First-principles data

PBEsol predicts that a neutral K interstitial in KAlS2 in C2 (32-atom cell, from the pure elements) has a defect formation energy of 0.36 eV.

r²SCAN predicts that AlB2-type HfB₂ has a lattice constant a of 3.134 Å and a lattice constant c of 3.478 Å. Measurements on HfB2 (P6/mmm) find a = 3.142, c = 3.476 Å (hexagonal).

HSE06 predicts that the (100) surface of RbLiCl2 in Cmcm (6.1 Å film) has a mean distance to the nearest neighbour of 2.527 Å, a distance between the film's outermost nuclei of 4.243 Å and a shortest distance between two atoms of 2.204 Å.

r²SCAN gives orthorhombic FeSi₂ an energy of formation of -0.28 eV per atom. In the lab, FeSi2 (Cmce) shows a formation enthalpy of -81.6 kJ/mol (298 K).

HSE06 predicts that the (010) PbSn₅Te₆ surface in C2/m, no. 12 (13.4 Å film) (remark: doubtful: it includes the strain energy of another functional's geometry) has a surface energy of 0.23 J/m².

MACE-MPA-0 (machine-learned potential) predicts that Ni₄Zn in I4/m, no. 87 has a volume of 11.3 Å³ per atom.

PBEsol predicts that MgCuAs in P3m1 has a density of states within about 0.2 eV of the Fermi level of 0.113 states/eV per atom, a shear modulus (Hill average) of 21.63 GPa, a Young's modulus (Hill average) of 58.18 GPa, an elastic constant C11 of 144.2 GPa, an elastic constant C12 of 63.98 GPa and an elastic constant C13 of 20.74 GPa.

MS-PBEl predicts that the (010) surface of Ti3AuAl2 in Cmmm (5.9 Å film) (remark: doubtful: it includes the strain energy of another functional's geometry) has a surface energy of 1.87 J/m².